Computed values

Compound	Symmetry	Method	Total magnetic moment per atom [μB per atom]
lithium gold fluoride Li₂AuF₆	No. 12	r2SCAN meta-GGA	0.0